Computed values

A neutral O vacancy in Ag3AsO4 [P-43n] (oxygen chemical potential at its upper limit) was studied in r²SCAN, where its ΔEf equals 1.76 eV.